DFT results

A fluorine-on-oxygen substitution neighboring an aluminum-on-scandium substitution (F_{O}–Al_{Sc}) in cubic scandium(III) oxide (q = -1, point group C1) was studied in RPBE at r2SCAN's lattice, where its ⟨d(Al–O)⟩ (defect Al, 2 neighbors, 80-site cell, 1 k-point) equals 1.908 Å and its bond length r(F–Al) at the defect centre (80-site cell, one-point Brillouin-zone sampling) equals 1.967 Å.